DFT results

Within PET-OMat-S (machine-learned potential), Vac_{Sc} (q = 0) (next to 1 Sc, 3 Y and 12 Zn) in YSc₃Zn₈ in P3m1 (36-atom cell, chemical potentials of the pure elements) is found to have a defect formation energy of 1.10 eV.